Calculated properties

formula & symmetry & system & functional & remark & magnetic moment per atom [μB/atom] & measured \\
\hline
Zr2CrPt & Cmmm & - & PBEsol & doubtful: it relaxed to a cell whose proportions differ from the given one's by over 8% & 0.11 & - \\
Cs$_2$SrMnI$_2$Br$_4$ & I4/mmm & - & r²SCAN+rVV10 & - & 0.50 & - \\
Cr2GaC & C2/m & - & HSE06 & - & 1.40 & - \\
Co5Ni & P4/mmm & - & PBEsol & - & 1.46 & - \\
Co2IrZn & P4/mmm & - & WC & - & 0.97 & - \\
Cs2IrClBr5 & I4mm & - & HSE06 & - & 0.11 & - \\
SrRuO$_3$ & I4/mcm & (110)-plane biaxial strain: -1% & r2SCAN & - & 0.40 & unstrained SrRuO3 (perovskite): saturation moment per atom 0.32 μB (approximate, ground state) \\
FeGa2Te4 & P-42m & -3.6% uniaxial strain along [001], other dimensions held & HSE06 & not the ground state & 0.57 & - \\
ScMnFe$_2$Co$_2$ & Imm2 & - & r²SCAN+rVV10 & - & 1.92 & - \\
CoAlGe & P4/nmm & (110)-plane biaxial strain: +2% & WC & - & 0.14 & - \\
Cs$_2$MoOI$_5$ & I4mm & - & r2SCAN & not the ground state & 0.11 & - \\
BaIrGeO$_6$ & P312 & - & PBEsol & not the ground state & 0.19 & - \\